DFT results

cubic BN, tantalum substituting for boron, neutral defect with 2 unpaired electrons, concentration 1 × 10²⁰ cm⁻³, T = 300 K, RTA by r²SCAN + T-matrix and Boltzmann transport (remark: this method missed its lab check; leaves out scattering by the defect's spin or reorientation) => phonon frequency (below which 50% of the heat is carried) 12 THz, phonon mean free path (below which 50% of the heat is carried) 80 nm
Si, interstitial iron atom, neutral defect with 2 unpaired electrons, concentration 1 × 10²⁰ cm⁻³, T = 300 K, RTA by HSE06 (partly with r²SCAN force constants) + T-matrix and Boltzmann transport (remark: the same calculation in r2SCAN missed its lab check; leaves out scattering by the defect's spin or reorientation; from a small supercell, whose images affect the defect strongly) => phonon frequency (below which 50% of the heat is carried) 1.7 THz, phonon mean free path (below which 50% of the heat is carried) 1600 nm
wurtzite GaN [P63mc], Au on Ga's site, charge +1, 3 unpaired electrons, no free-carrier scattering, 1e20 defects/cm³, 300 K, relaxation-time approximation by r²SCAN + T-matrix and Boltzmann transport (remark: this method missed its lab check on dopants that give free carriers; the defect's scattering is probably a little low; leaves out scattering by the defect's spin or reorientation) => phonon frequency (below which 50% of the heat is carried) 3.4 THz, phonon mean free path (below which 50% of the heat is carried) 140 nm
C [Fd-3m, #227], substitutional selenium atom, charge state +2, free-carrier scattering neglected, defect concentration 1 × 10²⁰ cm⁻³, T = 300 K, RTA by PBEsol (partly with r²SCAN force constants) + T-matrix and Boltzmann transport (remark: the same calculation in r2SCAN missed its lab check on dopants that give free carriers; from a small supercell, whose images affect the defect strongly) => phonon frequency (below which 50% of the heat is carried) 11 THz, phonon mean free path (below which 50% of the heat is carried) 180 nm
InP, magnesium substituting for indium, charge state -1, free-carrier scattering neglected, defect concentration 1 × 10²⁰ cm⁻³, T = 300 K, RTA by PBEsol (partly with r²SCAN force constants) + T-matrix and Boltzmann transport (remark: the same calculation in r2SCAN missed its lab check on dopants that give free carriers; the defect's scattering is probably a little low; the change in the bonds probably reaches beyond the atoms calculated) => phonon frequency (below which 50% of the heat is carried) 1.2 THz, phonon mean free path (below which 50% of the heat is carried) 460 nm
GaAs, yttrium substituting for gallium, BTE-RTA at 300 K, neutral defect density of 1e20 cm^-3 by PBEsol (partly with r²SCAN force constants) + T-matrix and Boltzmann transport (remark: the same calculation in r2SCAN missed its lab check; from a small supercell, whose images affect the defect strongly) => phonon frequency (below which 50% of the heat is carried) 1.9 THz, phonon mean free path (below which 50% of the heat is carried) 84 nm
B3 AlP, carbon substituting for phosphorus, charge state -1, free-carrier scattering neglected, defect concentration 1 × 10²⁰ cm⁻³, T = 300 K, RTA by PBEsol (partly with r²SCAN force constants) + T-matrix and Boltzmann transport (remark: the same calculation in r2SCAN missed its lab check on dopants that give free carriers; the defect's scattering is probably a little low) => phonon frequency (below which 50% of the heat is carried) 2.2 THz, phonon mean free path (below which 50% of the heat is carried) 400 nm
alpha-Al2O3 [R-3c, #167], copper substituting for aluminum, neutral defect with 2 unpaired electrons, concentration 1 × 10²⁰ cm⁻³, T = 300 K, RTA by r²SCAN + T-matrix and Boltzmann transport (remark: this method missed its lab check; leaves out scattering by the defect's spin or reorientation) => phonon frequency (below which 50% of the heat is carried) 4.5 THz, phonon mean free path (below which 50% of the heat is carried) 56 nm
cubic BAs [F-43m], Ge on B's site, charge +1, no free-carrier scattering, 1e20 defects/cm³, 300 K, relaxation-time approximation by HSE06 (partly with r²SCAN force constants) + T-matrix and Boltzmann transport (remark: the same calculation in r2SCAN missed its lab check on dopants that give free carriers; from a small supercell, whose images affect the defect strongly) => phonon frequency (below which 50% of the heat is carried) 4.8 THz, phonon mean free path (below which 50% of the heat is carried) 260 nm
m-HfO2, phosphorus substituting for hafnium, q = +1, P relaxed off-site, no electron–phonon scattering, defect density 1e20 cm⁻³, T = 300 K, relaxation time approximation by r²SCAN + T-matrix and Boltzmann transport (remark: this method missed its lab check on dopants that give free carriers; the defect's scattering is probably a little low; the host's anharmonic force constants fit less well than usual) => phonon frequency (below which 50% of the heat is carried) 2.1 THz, phonon mean free path (below which 50% of the heat is carried) 25 nm
AlN, interstitial zinc atom, BTE-RTA at 300 K, neutral defect density of 1e20 cm^-3 by HSE06 (partly with r²SCAN force constants) + T-matrix and Boltzmann transport (remark: the same calculation in r2SCAN missed its lab check) => phonon frequency (below which 50% of the heat is carried) 3.4 THz, phonon mean free path (below which 50% of the heat is carried) 160 nm
AlAs, lithium substituting for aluminum, charge state -2, free-carrier scattering neglected, defect concentration 1 × 10²⁰ cm⁻³, T = 300 K, RTA by PBEsol (partly with r²SCAN force constants) + T-matrix and Boltzmann transport (remark: the same calculation in r2SCAN missed its lab check on dopants that give free carriers; the defect's scattering is probably a little low; the change in the bonds probably reaches beyond the atoms calculated) => phonon frequency (below which 50% of the heat is carried) 1.4 THz, phonon mean free path (below which 50% of the heat is carried) 440 nm
InAs, magnesium substituting for indium, charge state -1, free-carrier scattering neglected, defect concentration 1 × 10²⁰ cm⁻³, T = 300 K, RTA by r²SCAN + T-matrix and Boltzmann transport (remark: this method missed its lab check on dopants that give free carriers; the defect's scattering is probably a little low; the change in the bonds probably reaches beyond the atoms calculated; the host's gap nearly or wholly closes in this functional) => phonon frequency (below which 50% of the heat is carried) 0.98 THz, phonon mean free path (below which 50% of the heat is carried) 370 nm
bixbyite In2O3 [Ia-3], Co on In's site, S6-symmetric In site, neutral, 1e20 defects/cm³, 300 K, relaxation-time approximation by PBEsol (partly with r²SCAN force constants) + T-matrix and Boltzmann transport (remark: the same calculation in r2SCAN missed its lab check) => phonon frequency (below which 50% of the heat is carried) 1.5 THz, phonon mean free path (below which 50% of the heat is carried) 120 nm
4H-SiC, yttrium substituting for carbon, 4H, C(k) site, q = +2, 1 unpaired electron, off-center Y, phonon-carrier scattering neglected, defect concentration 1×10²⁰ cm⁻³, T = 300 K, RTA by HSE06 (partly with r²SCAN force constants) + T-matrix and Boltzmann transport (remark: the same calculation in r2SCAN missed its lab check on dopants that give free carriers; the defect's scattering is probably a little low; leaves out scattering by the defect's spin or reorientation; from a small supercell, whose images affect the defect strongly) => phonon frequency (below which 50% of the heat is carried) 2.1 THz, phonon mean free path (below which 50% of the heat is carried) 2200 nm
rutile SnO2 [P4_2/mnm, #136], hafnium substituting for tin, BTE-RTA at 300 K, neutral defect density of 1e20 cm^-3 by HSE06 (partly with r²SCAN force constants) + T-matrix and Boltzmann transport (remark: the same calculation in r2SCAN missed its lab check) => phonon frequency (below which 50% of the heat is carried) 2.9 THz, phonon mean free path (below which 50% of the heat is carried) 70 nm
ZnInGaO4 [R3m, #160], interstitial magnesium atom, ordered structure, +2 charge state, defect concentration 1×10²⁰ cm⁻³, 300 K, RTA, electron-phonon scattering neglected by r²SCAN + T-matrix and Boltzmann transport (remark: this method missed its lab check on dopants that give free carriers; the defect's scattering is probably a little low; the real, disordered material conducts heat much less well) => phonon frequency (below which 50% of the heat is carried) 1.3 THz, phonon mean free path (below which 50% of the heat is carried) 290 nm
β-Ga2O3, phosphorus substituting for oxygen, threefold-coordinated O site with two tetrahedral Ga neighbors, -1 charge state, P displaced off-site, free-carrier scattering neglected, defect concentration 1×10²⁰ cm⁻³, T = 300 K, RTA by r²SCAN + T-matrix and Boltzmann transport (remark: this method missed its lab check on dopants that give free carriers; the defect's scattering is probably a little low) => phonon frequency (below which 50% of the heat is carried) 2.0 THz, phonon mean free path (below which 50% of the heat is carried) 77 nm
zincblende Ge0.5Si0.5 [F-43m, #216], iron substituting for germanium, RTA, T = 300 K, defect concentration 1×10²⁰ cm⁻³, charge state 0, ordered model by HSE06 (partly with r²SCAN force constants) + T-matrix and Boltzmann transport (remark: the same calculation in r2SCAN missed its lab check; from a small supercell, whose images affect the defect strongly; the real, disordered material conducts heat much less well) => phonon frequency (below which 50% of the heat is carried) 1.9 THz, phonon mean free path (below which 50% of the heat is carried) 770 nm
zincblende BP [F-43m, #216], antimony substituting for boron, BTE-RTA at 300 K, neutral defect density of 1e20 cm^-3 by r²SCAN + T-matrix and Boltzmann transport (remark: this method missed its lab check; rough, as its electronic state depends on the k-points) => phonon frequency (below which 50% of the heat is carried) 5.7 THz, phonon mean free path (below which 50% of the heat is carried) 100 nm
zinc-blende GaP [F-43m], O on P's site, charge -1, no free-carrier scattering, 1e20 defects/cm³, 300 K, relaxation-time approximation by r²SCAN + T-matrix and Boltzmann transport (remark: this method missed its lab check on dopants that give free carriers; the defect's scattering is probably a little low) => phonon frequency (below which 50% of the heat is carried) 1.6 THz, phonon mean free path (below which 50% of the heat is carried) 480 nm
beta-Si3N4 [P63/m], Fe on Si's site, charge -2, 4 unpaired electrons, no free-carrier scattering, 1e20 defects/cm³, 300 K, relaxation-time approximation by HSE06 (partly with r²SCAN force constants) + T-matrix and Boltzmann transport (remark: the same calculation in r2SCAN missed its lab check on dopants that give free carriers; the defect's scattering is probably a little low; leaves out scattering by the defect's spin or reorientation; may not be converged in the phonon mesh; this method makes the pure crystal's conductivity far too high) => phonon frequency (below which 50% of the heat is carried) 2.6 THz, phonon mean free path (below which 50% of the heat is carried) 490 nm
diamond-cubic Ge [Fd-3m], V on Ge's site, charge -1, 2 unpaired electrons, no free-carrier scattering, 1e20 defects/cm³, 300 K, relaxation-time approximation by PBEsol (partly with r²SCAN force constants) + T-matrix and Boltzmann transport (remark: the same calculation in r2SCAN missed its lab check on dopants that give free carriers; leaves out scattering by the defect's spin or reorientation; from a small supercell, whose images affect the defect strongly; the host's gap nearly or wholly closes in this functional) => phonon frequency (below which 50% of the heat is carried) 0.95 THz, phonon mean free path (below which 50% of the heat is carried) 610 nm
MgO [Fm-3m], interstitial N, charge -1, no free-carrier scattering, 1e20 defects/cm³, 300 K, relaxation-time approximation by r²SCAN + T-matrix and Boltzmann transport (remark: this method missed its lab check on dopants that give free carriers; the defect's scattering is probably a little low; rough, as an atom is too loosely held to be harmonic) => phonon frequency (below which 50% of the heat is carried) 6.6 THz, phonon mean free path (below which 50% of the heat is carried) 25 nm